Simulation summary

an intermediate of the gas-phase ligand exchange Ru(CH3)Cp(CO)2 + GeH4 → RuHCp(CO)2 + GeH3CH3 (singlet, whose only reacting bonds are the old Ru-C and the new Ru-H) was studied in PW6B95-D3(BJ)//ωB97X-D3(BJ) (remark: not checked against measurements), where its enthalpy at 298 K with respect to the infinitely separated reactants equals 171.3 kJ mol⁻¹. Within harmonic transition-state theory on r²SCAN+rVV10//rev-vdW-DF2, the fragmentation of adsorbed Al(C2H5)3 into Al(C2H5)2 and C2H5 adspecies on Al-terminated Ni2Al3(10-11) (remark: the same calculation in rev-vdW-DF2 missed its lab check on barriers; no saddle, as the path falls straight to the products; a reactant or product has no intact minimum) is found to have a log₁₀(k_−1/s⁻¹), reverse step, per site with θ = 1 for each reacting adsorbate, T = 300 °C of 5.4.